DFT results

We ran r2SCAN molecular dynamics on the recoil ejection of O from the surface of chlorinated monoclinic HfO2(-111) with 2.3 terminal and 6.9 bridging Cl per nm² (kick along the outward normal to the O atom, which has 4 O-Hf bonds to the surface and lies 3.14 Å below the highest atom, 1.31 nm² cell at 0 K) (remark: not checked against measurements) and found that its estimated outward kinetic energy of the ejected O atom after a recoil of 13.65 eV is 1.80 eV.
We ran r2SCAN molecular dynamics on the recoil ejection of O from the surface of bare bixbyite In2O3(111) (kick along the outward normal to the O atom, which has 3 O-In bonds to the surface and is outermost, 1.78 nm² cell at 0 K) (remark: not checked against measurements) and found that its estimated outward kinetic energy of the ejected O atom after a recoil of 6.627 eV is 0.25 eV and its estimated outward kinetic energy of the ejected O atom after a recoil of 8.651 eV is 2.39 eV.